DFT results

GeSi2O6 (space group C222) (+1% uniaxial strain along [100], other dimensions held) was studied in DFT (r2SCAN), where its theoretical lowest direct bandgap equals 5.446 eV. Within RPBE, TiSiC2 (space group P3m1) (-2.4% biaxial strain in the (0001) plane) is found to have a theoretical lowest direct bandgap of 0.881 eV. RbKCa2F6 (space group Fm-3m) (+3% uniaxial strain along [001], other dimensions held) was studied in HSE06@PBE, where its theoretical lowest direct bandgap equals 8.405 eV. Within GW (G0W0 from LDA), KF (potassium fluoride) (space group Fm-3m) (+0.8% biaxial strain in the (001) plane) is found to have a theoretical lowest direct bandgap of 10.10 eV. Measurements on unstrained KF (Fm-3m) find a band gap of 11.0 eV.